Calculated properties

bare Mo(110) surface, O atom (in C5MoO5; bonded to C, and to Mo of the surface) of the adsorbed product of the step Mo(CO)6 → Mo(CO)5* + CO*, coverage 0.89 per nm² by RPBE ΔSCF on r2SCAN+rVV10 geometries (remark: not checked against measurements; the product may have lower forms) → core-level O 1s binding-energy shift (relative to O bonded to C in gaseous hexacarbonylmolybdenum, after adding the adsorbate-free surface's work function) -4.33 eV
bare W(110) surface, O atom (in CO; bonded to C) of reacted CoCp(CO)2 (split into C6H5CoO (on W) and CO (on W)), coverage 0.88 per nm² by RPBE ΔSCF on r2SCAN+rVV10 geometries (remark: not checked against measurements; other products may be lower) → core-level O 1s binding-energy shift (relative to O bonded to C in gaseous CoCp(CO)2, after adding the adsorbate-free surface's work function) -3.09 eV